Calculated properties

crystal; space group; system; theory; remark; result
protonolysis reaction WH₂(O)F₂(g) + H₂(g) → WH₃(O)F(g) + HF(g); -; -; ωB97X-D3(BJ); -; "length of the newly formed W–H bond in the first product 1.69 Å; Mayer bond order of the new W-H bond in the first product 0.96; Hirshfeld stockholder charge on the first product's tungsten atom 0.67 e; H-F bond length in the second product (bond formed by the reaction) 0.93 Å; Mayer bond index for the H-F bond formed in the second product 0.97"
gaseous Ti(NMe2)2; -; name: bis(dimethylamido)titanium; CCSD(T)//ωB97X-D3(BJ); "not checked against measurements; spin-contaminated"; "AEA 0.44 eV; anion VDE 0.47 eV"
O-precovered Ru(0001) (0.25 ML, hcp sites, 2×2); -; O atom (bonded to W, and to Ru of the surface) of intact adsorbed WOCl4, adsorbed at an areal density of 0.99/nm²; PBEsol ΔSCF on r2SCAN+rVV10 geometries; "its lab check passed, but had no case like this; at best metastable, as a reacted form is lower"; O 1s BE (vs. EF, one-point calibration to experiment) 530.64 eV
perovskite LaLuO3; -; (111) film at -2% biaxial strain, space group P21/c, pseudocubic axes a ≤ b ≤ c, single domain at 0 K and fixed strain; r2SCAN+rVV10 with PBEsol's Born charges and ε∞; not checked against measurements; "isotropic average of the static dielectric tensor 27.1; static dielectric constant εs normal to the film plane 28.2; static dielectric constant ε0 in the a direction 29.3; static dielectric constant along b 26.1; static dielectric constant along c 26.1"
a-In–Ga–Zn–O with cation ratio In:Ga:Zn = 4:1:1; -; "O atom (bonded to 4 In; 2.76 Å from the defect) at an O vacancy holding one H (charge -1; as H on metal; the missing O was bonded to 4 In; nearest metals In at 1.6 Å, In at 2.0 Å, In at 2.3 Å, In at 2.7 Å and In at 3.8 Å)"; DFT-r2SCAN; "such values missed their lab check; a learned potential made the glass; it may ionize in a larger cell; metals trap two of the electrons, and in HSE06 such forms are almost never as stable as charge +1"; "C_Q (e²qQ/h) of ¹⁷O 3.15 MHz; EFG asymmetry parameter η 0.58"
hexagonal La2O3; P-3m1; Ge on La's site next to Si on La's site, charge +1, spin 1/2, about C1 symmetry, nucleus: O with 1 Ge at 1.87 Å and 5 La at 2.76 to 3.01 Å, 1.87 Å from the atom with the most spin; DFT-HSE06; this charge is never the stable one; "¹⁷O Fermi contact term -47.1 MHz; uniaxial hyperfine constant b of the oxygen-17 nucleus (A∥ = a + 2b) -22.2 MHz; ¹⁷O quadrupole coupling constant -4.61 MHz; EFG asymmetry parameter η 0.01; integrated spin magnetization in the atom's Voronoi volume 0.135 electrons; s-projected spin magnetization within the atom's PAW sphere 0.006 electrons"
bare Rh(111) substrate; -; ordered monolayer of the thiol C11H24S (R-SH → RS* + ½ H2, R = undecyl), coverage 4.6 molecules nm⁻², 2 per surface cell; optB88-vdW on rev-vdW-DF2 geometries; "not checked against measurements; noisy by about 0.05 eV"; bare-substrate work function 5.47 eV
AlSb (110) surface, otherwise clean; -; "reaction C(CH3)3* → H* + CH2C(CH3)2(g) (β-hydride elimination; the group's β H atom goes to a surface Sb atom that is bonded to its site) at two bonded surface atoms (Al-C(CH3)3 and bare Sb), 1.61 nm² surface cell"; transition-state theory on r2SCAN+rVV10; "not checked against measurements; a lower path may exist"; "decadic logarithm of the kinetic constant for passing over the barrier, k in s⁻¹, at 400 °C 0.9; decadic logarithm of the kinetic constant for passing over the barrier, k in s⁻¹, at 550 °C 3.1; decadic logarithm of the kinetic constant for passing over the barrier, k in s⁻¹, at 700 °C 4.7"
cleavage by aqueous HF of the Hf–N bond in a HfF₃-NHHf(OH)₃ cluster modeling the oxidized surface of hafnium nitride; -; 3 added explicit waters, c(etchant) = 1 mol/L, via initial addition of the new group to the metal; PBE0-D3(BJ)/SMD//B3LYP-D4; "this method missed its lab check; the metal has fewer neighbors than in many solids, so may react far more easily than its film; the metal may hold too few waters; ωB97M-V's barriers on metals are below measured ones; forms with a further bridge, which can be much lower, were left out"; "Gibbs free energy of activation ΔG‡ at 25 °C for the greatest climb from the reactants or any previously reached minimum 63.9 kJ/mol; log10(k_Eyring/s⁻¹) per bond at 25 °C with 1 mol/L etchant 1.6"
beta-Ga2O3; C2/m; Al on Ga's site next to a vacancy of O, on the O site with 3 Ga neighbours at a mean 1.91 Å and the Ga site with 6 O neighbours at a mean 2.00 Å, net spin 0 μB at charge +2 and 1 μB at charge +1, in a metastable form at charge +2; DFT-HSE06; "one charge is never the lowest (negative U); the pair isn't bound at some charges; from an extrapolated curve; such values missed their lab check"; Franck–Condon relaxation energy in charge state +1 after a vertical transition from charge state +2 2.41 eV
thermal ALD of Ni₂Si on Ni-terminated δ-Ni₂Si(100) (b < a < c setting) using Ni(PF₃)₄ followed by SiH₃N(CH₃)₂; -; doses: 10 Pa for 2 s then 100 Pa for 10 s, with 5 s purges; a mean-field microkinetic model on optB88-vdW//rev-vdW-DF2 (worse than guessing on published processes); "this model missed its lab check; growth from the precursor alone may be false; saturation is unsure, as dense layers rebuild the surface; no growth of Ni2Si, with solid C favoured; that may be false, as this functional puts deposition too far uphill; not yet steady"; "net Ni loading per cycle at T = 300 °C 0.031 atoms/nm²; net Si loading per cycle at T = 300 °C 0.063 atoms/nm²"
gas-phase dissociation CoCp(C2Me2) → CoCp + MeC≡CMe; -; C2Me2: 2-butyne; ωB97M-V//ωB97X-D3(BJ); "not checked against measurements; a ground state's spin is unsure"; dissociation energy at 0 K 1.90 eV
clean AlAs(110) surface; -; neutral N atom on As's site, 1.36 nm² surface cell; HSE06-D3(BJ)//r2SCAN+rVV10; r2SCAN+rVV10 missed its lab check; "E_seg(6→surface), negative = favourable -0.56 eV; segregation energy from the 6th to the 2nd atomic layer, negative if favorable -0.40 eV; 6th-to-3rd-layer segregation energy, negative when segregation is favoured 0.09 eV; segregation energy to the 4th atomic layer from the 6th (negative = energetically favored) -0.05 eV"
amorphous indium zinc oxide with an atomic In:Zn ratio of 1:5; -; O atom (bonded to 1 In and 3 Zn at 1.97 to 2.18 Å) (the higher in coupling of 2 such), pristine, quenched model 3; r2SCAN with semicore states; "such values missed their lab check; a learned potential made the glass"; C_Q (e²qQ/h) of ¹⁷O 1.65 MHz
corundum (alumina); -; Ga substitutional on Al complexed with a Mg substitutional on Al, charge +2, spin 3/2, about C1 symmetry, nucleus: Ga with 6 O at 1.87 to 2.08 Å, part of the defect, 4.92 Å from the atom with the most spin; DD-PBE0 on HSE06 geometries; -; integrated spin magnetization in the atom's Voronoi volume 0.000 electrons
t-PbZr₀.₅Ti₀.₅O₃(001) (space group P4mm) between Rh-terminated RhAl(001) electrodes in short circuit; -; 17 cation planes thick, ending in (Zr,Ti)O2, ordered alloy, CsCl-type RhAl strained to fit the film, abrupt single-domain model; PBEsol with a finer k-mesh on r2SCAN+rVV10 geometries; "the same calculation in r2SCAN+rVV10 missed its lab check; the electrode is strained by up to 5.2%; carriers spilled into the film in r2SCAN+rVV10, so barriers and fields reflect a pinned band edge, not the interface; includes any change in the interface's bonding"; ΔφBn on switching P from pointing toward the electrode to pointing away from it 1.36 eV
clean InP(110) surface; -; "reaction GaCl3(g) → GaCl2* + Cl* (dissociative adsorption; GaCl2 goes to the P atom and Cl to the In atom) at two bonded surface atoms (bare In and bare P), 1.47 nm² surface cell"; transition-state theory on HSE06-D3(BJ)//r2SCAN+rVV10; r2SCAN+rVV10 missed its lab check on barriers; "log10 k_ads→TS (k in s⁻¹) at 400 °C 6.7; log10 k_ads→TS (k in s⁻¹) at 550 °C 7.8; log10 k_ads→TS (k in s⁻¹) at 700 °C 8.6"
gaseous GeMe2I2; -; name: diiododimethylgermane; binary-encounter-Bethe (BEB) theory on G0W0 levels//ωB97X-D3(BJ); this method missed its lab check; maximum total electron-impact ionization cross section 21.1 Å²
molybdenum mononitride; Pnma; interstitial S, other low-energy position, S in place of a host N pushed off-site, S neighbors Mo ×6 and N ×6, S offset 0.06 Å from the nearest regular N lattice site; DFT-r2SCAN; -; "shortest S-Mo interatomic distance 2.30 Å; shortest S-N interatomic distance 2.84 Å"
MoCpN adsorbed on Mo(110) precovered with 10.7 O per nm²; -; surface cell area 1.12 nm²; rev-vdW-DF2; the layer has a lower arrangement that the search missed; "adsorbate net charge from Bader charge analysis -0.18 e; change in work function due to adsorption -1.09 eV; top harmonic vibrational frequency of the adsorbed species 3170 1/cm"
ZnTe; F-43m; Cl on Te's site, net spin 1 μB at charge 0 and 0 μB at charge -1; DD-r2SCAN; "one charge is never the lowest (negative U); such values missed their lab check"; "vertical photoionization energy for electron emission from charge state -1 1.75 eV; vertical emission energy for radiative hole capture at charge state -1 0.74 eV"
a-In–Ga–Zn–O with cation ratio In:Ga:Zn = 2:1:3; -; "Zn atom (neighbours O at 1.92, 1.92 and 2.03 Å; H at 1.70 Å; nearest metal Ga at 2.96 Å; 1.7 Å from the defect) at an O vacancy holding one H (charge -1; as H on metal; the missing O was bonded to 2 In and 2 Zn; nearest metals Zn at 1.8 Å, Zn at 1.9 Å, In at 2.4 Å, In at 3.1 Å and Zn at 3.5 Å)"; LAK on r2SCAN geometries; "such values missed their lab check; a learned potential made the glass; the structure isn't a minimum in HSE06; it may ionize in a larger cell; metals trap two of the electrons, and in HSE06 such forms are almost never as stable as charge +1"; "⁶⁷Zn NQCC (C_Q) 23.2 MHz; EFG asymmetry parameter η 0.61"
F-43m CdTe containing 9.0×10²⁰ cm⁻³ of I_Te defects (6.25% of Te sites); -; neutral dopant repeated periodically, cell clamped at the dopant-free r2SCAN+rVV10 lattice, SO coupling ignored; DFT-r2SCAN; not checked against measurements; "Fermi energy measured from the bottom of the conduction band for rigid filling of the undoped host bands with as many electrons 1.141 eV; density of states at the Fermi energy for a rigid-band model of the pristine host with equal electron density 5.1e+21 per eV per cm³"
adsorbate-free Co(0001); -; "C atom (in C2H5N; bonded to 3 H and N) of the adsorbed product of the step NMe2* → MeN=CH2* + H* (earlier: NMe2 is adsorbed alone), adsorbed at an areal density of 1.19/nm²"; PBEsol ΔSCF on r2SCAN+rVV10 geometries; "not checked against measurements; the product may have lower forms"; core-level C 1s binding-energy shift (relative to C bonded to 3 H and N in gaseous HNMe2, after adding the adsorbate-free surface's work function) -0.93 eV